Calculated properties

With DFT (PBE), we obtain for CdHgTe2 (space group R3m) an energy relative to the P-6m2 structure of -148.3 meV/atom.
Calculations on tetragonal SrCaO2 (space group P4/mmm) with DFT (PBE) (remark: doubtful: it includes the strain energy of another functional's geometry) yield an energy relative to the P-6m2 structure of -87.71 meV/atom.
Calculations on B2 titanium aluminide with SevenNet-l3i5 (machine-learned potential) yield an energy relative to the P-6m2 structure of -38.40 meV/atom.
Calculations on hexagonal silicon carbide (SiC) (space group P-6m2) (initial structure: WC type) with DFT (LDA) (remark: doubtful: it includes the strain energy of another functional's geometry) yield an energy relative to the P-6m2 structure of 706.9 meV/atom.